Computed values

* Rh(111) (clean surface), intact adsorbed SiMe2(NMe2)2, at a coverage of 1.01/nm²: r2SCAN on r2SCAN+rVV10 geometries work function with the adsorbate 3.12 eV
* W (Im-3m), under a constant hydrostatic pressure of 8 GPa, in tension along [100], other stresses relaxed, stress and strain counted from the hydrostatic state: r2SCAN meta-GGA transverse strain (perpendicular to the load and to [010], at 1% tensile strain) -0.3 %, transverse strain (perpendicular to the load and to [010], at 2.5% tensile strain) -0.7 %, transverse strain (perpendicular to the load and to [010], at 5% tensile strain) -1.4 %, transverse strain (perpendicular to the load and to [010], at 7.5% tensile strain) -2.1 %, transverse strain (perpendicular to the load and to [010], at 10% tensile strain) -2.8 %, transverse strain (perpendicular to the load and to [010], at 12.5% tensile strain) -3.7 %
* amorphous Al2O3 film surface with an areal OH density of 7.2/nm², reaction C4H10O3P* + H* → BuPO3H2 at a full inhibitor layer of butylphosphonic acid (bound by BuPO3H2 + OH* → PC4H10O3* + H2O; 5.4 per nm²), 1.11 nm² supercell: r2SCAN+rVV10 (remark: one patch of a glass that a learned potential made; the slab has a lower form) lower bound on the transition state's imaginary frequency 1123 cm-1, zero-point correction to the activation barrier -0.06 eV
* hydroxylated α-quartz SiO2(0001) (9.7 geminal silanols/nm²) after adsorption of 5.6 HF/nm², 1.44 nm² surface cell: HSE06//r2SCAN+rVV10 shift of the vacuum level from the unmodified surface (against the potential deep in the slab) -0.06 eV
* amorphous InGaZnO4 (cooled at 270 K/ps), O atom (neighbours Ga at 1.81 Å (which has 4 O), Ga at 1.82 Å (4 O), Zn at 2.00 Å (4 O); 2.37 Å from the defect) at an O vacancy (charge +2; the missing O was bonded to 1 In, 1 Ga and 1 Zn; nearest metals Zn at 2.0 Å, In at 2.3 Å, Ga at 2.5 Å, Zn at 3.1 Å and In at 3.3 Å): r2SCAN meta-GGA (remark: not checked against measurements; a learned potential made the glass; without the cell's charged background, about 0.2 eV higher per unit of positive charge; with the core hole its sign may differ) initial-state O 1s binding-energy shift (relative to its element's mean in the defect-free film) 0.82 eV, initial-state O 1s binding-energy shift (relative to the same atom without the defect) 0.72 eV
* N dangling bond (backed by two Si) near the interface of Si3N4 on the polar faces of Al0.25Ga0.75N, Si3N4/Al0.25Ga0.75N interface #2 (N-polar, (000-1)), 3.4 Å on the amorphous Si3N4 side: TASK (remark: one site in one model; shallow levels aren't counted; the defect moves or rebonds away from this site) stable charge with the Fermi level at the VBM of Al0.25Ga0.75N 1 e, stable charge with the Fermi level at the CBM of Al0.25Ga0.75N -1 e
* one Ni atom on an unsupported 1H-MoS2 monolayer in which a single Mo is replaced with Nb, landing site, 81 atoms in the sheet supercell: r2SCAN+rVV10 highest filled level relative to the vacuum (on the atom's side) -5.68 eV, lowest empty level relative to the vacuum (on the atom's side) -5.07 eV
* an O vacancy in amorphous In-Ga oxide (In:Ga = 1:1), 180-atom sample no. 1, Fermi level at the conduction band minimum, against ½O2: r2SCAN meta-GGA (remark: a learned potential made the glass; not checked against measurements; corrected for the glass's own relaxation) formation energy at the most stable site (charge +2) 1.56 eV
* additional zinc atom in the amorphous Si4O5N2 matrix, charge state q = +1, electron chemical potential at midgap, average over the cells' most stable sites: DD-PBE0 on r2SCAN geometries (remark: not checked against measurements; a learned potential made the glass; charge or spin leaves the guest in some cells) solution energy (against a free Zn atom) -0.25 eV
* zinc-blende-type ZnO alloyed with Sc, with cation-site fractions of 4.17% Sc and 2.08% compensating vacancies, zero stress, one Zn45Sc2O48 special quasirandom structure (SQS): DFT-LDA lattice constant a 4.502 Å
* single copper adatom on Cu(111) under a 3% biaxial tensile strain: DFT (PBEsol) (remark: the same calculation in r2SCAN+rVV10 missed its lab check on metal adatoms) adsorption energy from the free atom (negative if bound) -3.092 eV
* second transition state in the aqueous cleavage of the Si-N bond of SiF3-N(SiH3)2 (a cluster model of silicon nitride) by water (helped by F⁻), 3 further explicit waters, etchant at 1 mol/L, associative path; at this point: Si-O forms: ωB97M-V/SMD//B3LYP-D4 Si-N Wiberg bond order (bond to the leaving group) 0.69, intrinsic atomic orbital charge on the central Si 1.97 e, intrinsic atomic orbital charge on the leaving N -1.34 e, Si-O Wiberg bond order (forming bond) 0.09
* single sodium adatom on a suspended pristine graphene membrane: rev-vdW-DF2 on r2SCAN+rVV10 geometries (remark: the same calculation in r2SCAN+rVV10 missed its lab check; may not be converged) binding energy (at its deepest site, against the free atom, positive if bound) 0.71 eV, energy relative to the free atom (at the transition state for passing through) 11.91 eV
* gas-phase electron-impact dissociative ionization PtF + e⁻ → F⁺ + Pt + 2e⁻: PBE0-D3(BJ)//ωB97X-D3(BJ) (remark: not checked against measurements; a ground state's spin is unsure) thermochemical threshold energy at 0 K 20.86 eV
* amorphous multicomponent oxide with In, Ga and Zn cations in a mole ratio of 1:1:2, O atom (neighbours Ga at 1.91 Å (which has 4 O), Zn at 1.98 Å (4 O), Zn at 2.11 Å (4 O), In at 2.45 Å (6 O), Zn at 2.45 Å (4 O)), defect-free quenched model 3 in its rearranged, lower-energy state, convolved with a 1 eV broadening function, energy axis calibrated on the observed ZnO peak: LAK with a full core hole on r2SCAN geometries (remark: such values missed their lab check; a learned potential made the glass) onset of the O K-edge absorption (where the cross-section reaches 0.25 Mb) 532.20 eV, centroid of the O K-edge absorption (over 528 to 548 eV) 538.15 eV, peak energy of the O K-edge absorption (1st of 3 peaks) 533.3 eV, peak energy of the O K-edge absorption (2nd of 3 peaks) 536.0 eV, peak energy of the O K-edge absorption (3rd of 3 peaks) 546.8 eV
* the reaction NH3* + I* → NH2* + HI* on Si-terminated TiSi(210) (axes b < c < a): harmonic transition-state theory on rev-vdW-DF2 (remark: this method missed its lab check on barriers; a lower minimum lies just before the saddle) log10 of the forward rate constant in s⁻¹ (200 °C, per site at unit coverages) -3.6, log10 of the forward rate constant in s⁻¹ (300 °C, per site at unit coverages) -0.7, log10 of the forward rate constant in s⁻¹ (400 °C, per site at unit coverages) 1.3